Calculated properties

Crystal, Space group, Case, Theory, Result
Sc2Pt, Pnma, "(101) surface, ending in Pt over Sc", DFT (r2SCAN), perpendicular relaxation of the outermost platinum atoms away from the slab's central plane -0.39 Å
(101̄0) Zr₆NiAs₂ surface, P6̄2m, "Zr-terminated, with As beneath", DFT (r2SCAN), perpendicular relaxation of the outermost zirconium atoms away from the slab's central plane -0.30 Å
ZrO2, P42/nmc, "(101) surface, ending in O over O and 2 Zr", DFT (r2SCAN), perpendicular relaxation of the outermost oxygen atoms away from the slab's central plane 0.01 Å
CrNb3S6, P6322, "(0001) surface, ending in half a plane of Cr over 3 S", DFT (r2SCAN), perpendicular relaxation of the outermost chromium atoms away from the slab's central plane -0.21 Å
In3AlAs4, P-43m, "(100) surface, ending in half a plane of In over 2 As", r2SCAN+rVV10, perpendicular relaxation of the outermost indium atoms away from the slab's central plane -1.20 Å
Sn3Te4, R-3m, "(10-11) surface, ending in Te over Sn and Te", r2SCAN+rVV10, perpendicular relaxation of the outermost tellurium atoms away from the slab's central plane -0.04 Å
hexagonal Y2O2S, P-3m1, "(01-11) surface, ending in O over Y", DFT (r2SCAN), perpendicular relaxation of the outermost oxygen atoms away from the slab's central plane -0.14 Å
(100) ZrTi₂N₄ surface, Cmcm, "ZrTi₂N₄-terminated, with ZrTi₂N₄ beneath", DFT (r2SCAN), perpendicular relaxation of the outermost zirconium atoms away from the slab's central plane 0.00 Å; perpendicular relaxation of the outermost titanium atoms away from the slab's central plane -0.21 Å
(112̄0) Ag₇ZnF₁₂ surface, R3̄, "F-terminated, with Ag beneath", DFT (r2SCAN), perpendicular relaxation of the outermost fluorine atoms away from the slab's central plane 0.04 Å
(112̄0) Sc₂Al surface, P6₃/mmc, "Sc₂Al-terminated, with Sc₂Al beneath", DFT (r2SCAN), perpendicular relaxation of the outermost aluminum atoms away from the slab's central plane -0.09 Å
ScSi, Pnma, "(210) surface, ending in Si over Sc", DFT (r2SCAN), perpendicular relaxation of the outermost silicon atoms away from the slab's central plane 0.07 Å
(001) Ca₃MnN₃ surface, Cmcm, "Ca₃MnN₃-terminated, with Ca₃MnN₃ beneath", DFT (r2SCAN), perpendicular relaxation of the outermost calcium atoms away from the slab's central plane -0.01 Å; perpendicular relaxation of the outermost manganese atoms away from the slab's central plane -0.09 Å; perpendicular relaxation of the outermost nitrogen atoms away from the slab's central plane -0.07 Å
(100) KCdCl₃ surface, Pnma, "Cl-terminated, with K beneath", r2SCAN+rVV10, perpendicular relaxation of the outermost chlorine atoms away from the slab's central plane -0.05 Å
Mg4Pt3Au, P4/mmm, "(001) surface, ending in half a plane of Au over Mg", DFT (r2SCAN), perpendicular relaxation of the outermost gold atoms away from the slab's central plane -0.15 Å
Co2AuGe4, R-3m, "(10-14) surface, ending in half a plane of Au over Ge", DFT (r2SCAN), perpendicular relaxation of the outermost gold atoms away from the slab's central plane -0.75 Å
(100) Ba₂HfTe₂S₂ surface, I4/mmm, "Ba₂HfTe₂S₂-terminated, with Ba₂HfTe₂S₂ beneath", r2SCAN+rVV10, perpendicular relaxation of the outermost tellurium atoms away from the slab's central plane 0.10 Å; perpendicular relaxation of the outermost barium atoms away from the slab's central plane -0.28 Å; perpendicular relaxation of the outermost hafnium atoms away from the slab's central plane -0.14 Å; perpendicular relaxation of the outermost sulfur atoms away from the slab's central plane 0.07 Å